Computed values

formula; symmetry; case; functional; volume [A^3/atom]
Cs2RbTlCl4; I4/mmm; -1% uniaxial strain along [001]; PBEsol+D3(BJ); 35.4
NaCeS2; R-3m; -; DFT (r2SCAN); 24.9
VMo2; I4/mmm; -; HISS; 14.4
La2SbSe; C2/m; -; PET-OMat-S (machine-learned potential); 31.7